DFT-LDA predicts that InGaO3 [R32] has an E_f of -1.93 eV per atom.

MACE-MPA-0 (machine-learned potential) gives Pb2LaNbS2O4 [Pmm2] an E_f of -1.73 eV per atom.

DFT (PBE) predicts that Y4Al2SnPbSi4 [P-1] (remark: doubtful: it includes the strain energy of another functional's geometry) has an E_f of -0.49 eV per atom.

PBE+D3(BJ) predicts that In3AlO6 [R3] (remark: doubtful: it includes the strain energy of another functional's geometry) has an E_f of -1.95 eV per atom.

In experiments on Rb2WCl6 (Fm-3m), the formation enthalpy is -1429 kJ/mol (single crystal, 298 K). PET-MAD-S 1.6 (machine-learned potential) gives K2PtCl6-type Rb2WCl6 an E_f of -1.60 eV per atom.

DFT (PBEsol) gives Hf4AgZnGa6 [C2/m] an E_f of -0.39 eV per atom.

r2SCAN meta-GGA predicts that Hf2ZrCN2 [Pm] (remark: doubtful: it includes the strain energy of another functional's geometry) has an E_f of -1.75 eV per atom.

DFT-LDA gives In2AlGaAs3Sb [Pmm2] an E_f of -0.23 eV per atom.

DFT (PBE) gives InAl4BN6 [Cm] (remark: doubtful: it includes the strain energy of another functional's geometry) an E_f of -0.90 eV per atom.

DFT (PBE) gives Cd2STe [R3m] an E_f of -0.50 eV per atom.

SevenNet-l3i5+D3(BJ) (machine-learned potential) gives Bi4Sb4SeSTe10 [P1] an E_f of -0.21 eV per atom.

r2SCAN meta-GGA gives YNbO4 [P21] an E_f of -3.37 eV per atom.

Measurements on NbN (phase not stated) find a formation enthalpy of -59 kcal/mol (298 K). PET-OMat-S (machine-learned potential) gives NbN [I41md] an E_f of -1.09 eV per atom.

PET-OMat-S (machine-learned potential) gives W14TaMo [I-42m] an E_f of 0.09 eV per atom.

DFT (PBE) predicts that Li2BiNbO6 [C2/m] (remark: doubtful: it includes the strain energy of another functional's geometry) has an E_f of -1.85 eV per atom.

PBE+D4 gives a two-dimensional crystal of stage-2 lithiated graphite (LiC12) (layer count 1) (remark: doubtful: it includes the strain energy of another functional's geometry) an E_f of -0.03 eV per atom.